First-principles data

We ran r²SCAN on SnMgO2 (P21/m, No. 11) and found that its density is 4.528 g/cm³, its mean distance to the nearest neighbour is 2.028 Å, its lattice constant a is 5.000 Å, its lattice constant b is 3.531 Å, its lattice constant c is 7.505 Å and its β of the conventional cell is 104.3 °.